{"formula": "cubic Tl3VS4 (thallium vanadium sulfide)", "sg": "I-43m, #217", "xc": "r²SCAN and r²SCAN+rVV10", "largest electro-optic tensor element r_ij [pm/V]": 1.77, "largest EO figure of merit n³r [pm/V]": 36.0, "maximum electro-optic figure of merit n³r/ε (ε along the field) [pm/V]": 1.86, "real part of the refractive index": 2.729}
{"formula": "hexagonal Ba2Ge5O18Si3", "sg": "P-6, #174", "xc": "r²SCAN", "largest electro-optic tensor element r_ij [pm/V]": 1.02, "largest EO figure of merit n³r [pm/V]": 5.18, "maximum electro-optic figure of merit n³r/ε (ε along the field) [pm/V]": 0.64}
{"formula": "monoclinic SSe", "sg": "C2, #5", "xc": "r²SCAN and r²SCAN+rVV10", "largest electro-optic tensor element r_ij [pm/V]": 6.79, "largest EO figure of merit n³r [pm/V]": 96.7, "maximum electro-optic figure of merit n³r/ε (ε along the field) [pm/V]": 16.6}
{"formula": "gamma-CaP2O6", "sg": "Cc", "xc": "r²SCAN", "largest electro-optic tensor element r_ij [pm/V]": 0.36, "largest EO figure of merit n³r [pm/V]": 1.41, "maximum electro-optic figure of merit n³r/ε (ε along the field) [pm/V]": 0.24}
{"formula": "cubic ClGa3Ge3Na4O12", "sg": "P-43n, #218", "xc": "r²SCAN", "largest electro-optic tensor element r_ij [pm/V]": 1.39, "largest EO figure of merit n³r [pm/V]": 5.52, "maximum electro-optic figure of merit n³r/ε (ε along the field) [pm/V]": 1.00, "real part of the refractive index": 1.582}
{"formula": "tetragonal LaMg2H7 (lanthanum magnesium hydride)", "sg": "P41212, #92", "xc": "r²SCAN", "largest electro-optic tensor element r_ij [pm/V]": 0.27, "largest EO figure of merit n³r [pm/V]": 3.52, "maximum electro-optic figure of merit n³r/ε (ε along the field) [pm/V]": 0.23}
{"formula": "PtSnS", "sg": "Pca21", "xc": "r²SCAN", "largest electro-optic tensor element r_ij [pm/V]": 1.60, "largest EO figure of merit n³r [pm/V]": 116, "maximum electro-optic figure of merit n³r/ε (ε along the field) [pm/V]": 4.54}
{"formula": "hexagonal K2ThF6 (potassium thorium fluoride)", "sg": "P-62m, #189", "xc": "r²SCAN", "largest electro-optic tensor element r_ij [pm/V]": 1.00, "largest EO figure of merit n³r [pm/V]": 3.30, "maximum electro-optic figure of merit n³r/ε (ε along the field) [pm/V]": 0.56}